Simulation summary

[DFT (r2SCAN)] Sr(GdxY1−x)2O4 (x = 0.25) (Pnma), randomly mixed alloy: mean absolute spin magnetic moment within Gd atomic spheres = 6.84 Bohr magnetons
[DFT (r2SCAN)] V5S3Se (I4/m), randomly mixed alloy: mean absolute spin magnetic moment within V atomic spheres = 1.82 Bohr magnetons
[r²SCAN+U] Ca0.5Sr0.5Ni4O8 (R-3m), random alloy: mean absolute spin magnetic moment within Ni atomic spheres = 0.43 Bohr magnetons
[DFT (r2SCAN)] Lu2RuTiO7 (Fd-3m), randomly mixed alloy: mean absolute spin magnetic moment within Ru atomic spheres = 1.18 Bohr magnetons
[r²SCAN+U] NixCa1−xNb2O6 (x = 0.333) (Pbcn), randomly mixed alloy: mean absolute spin magnetic moment within Ni atomic spheres = 1.72 Bohr magnetons
[DFT (r2SCAN)] MnPt1−xIrx (x = 0.5) (P4/mmm), randomly mixed alloy: mean absolute spin magnetic moment within Mn atomic spheres = 3.77 Bohr magnetons
[r²SCAN+U] GdVxGa1−xO3 (x = 0.875) (Pnma), randomly mixed alloy: mean absolute spin magnetic moment within Gd atomic spheres = 6.84 Bohr magnetons, mean absolute spin magnetic moment within V atomic spheres = 1.51 Bohr magnetons
[DFT (r2SCAN)] Gd2Ti0.5Ru1.5O7 (Fd-3m), randomly mixed alloy: mean absolute spin magnetic moment within Gd atomic spheres = 6.83 Bohr magnetons, mean absolute spin magnetic moment within Ru atomic spheres = 1.17 Bohr magnetons